formula; space group; method; result
PbIn₃₂Sn₈S₃₁; R3; r2SCAN; "ρ 4.87 g/cm3; energy relative to competing phases 16 meV/atom; atomization energy per atom 3.36 eV per atom"
Ta3AgAl2C; Fd-3m; r2SCAN; "ρ 11.47 g/cm3; atomization energy per atom 6.36 eV per atom; density of states at the Fermi energy 0.306 per eV per atom"
Hf6Hg4Bi2N3; C2/m; r2SCAN; "ρ 13.72 g/cm3; atomization energy per atom 4.70 eV per atom; density of states at the Fermi energy 0.408 per eV per atom"
Ba2Ca3Si2N6; C2/c; r2SCAN; "ρ 4.21 g/cm3; atomization energy per atom 4.99 eV per atom"
Y7Ir16SbO48; P-31m; r2SCAN; "ρ 8.61 g/cm3; energy relative to competing phases 110 meV/atom; atomization energy per atom 5.48 eV per atom"
LiTa2Ru3; P4/mmm; PBEsol; "ρ 12.89 g/cm3; energy relative to competing phases 14 meV/atom; density of states at the Fermi energy 0.30 per eV per atom"
Sr₁₃La₂Cu₂Pd₂Ti₆O₃₅; Cm; r2SCAN; "ρ 5.60 g/cm3; energy relative to competing phases 12 meV/atom; atomization energy per atom 5.80 eV per atom"
Sc₂SnS₄; Cmcm; r2SCAN; "ρ 3.72 g/cm3; energy relative to competing phases 39 meV/atom; atomization energy per atom 4.97 eV per atom"
CmZnPO; R-3m; r2SCAN; "ρ 8.62 g/cm3; energy relative to competing phases -95 meV/atom; atomization energy per atom 4.83 eV per atom"
B₁₅C₂₄N₁₃; P-6; r2SCAN; "ρ 2.16 g/cm3; energy relative to competing phases 40 meV/atom; atomization energy per atom 7.15 eV per atom"
YCuO₃; Pbcm; r2SCAN+U; "ρ 5.51 g/cm3; energy relative to competing phases 39 meV/atom"
Ni₂GaSn₂; P-3m1; r2SCAN; "ρ 8.41 g/cm3; atomization energy per atom 3.84 eV per atom; density of states at the Fermi energy 0.535 per eV per atom"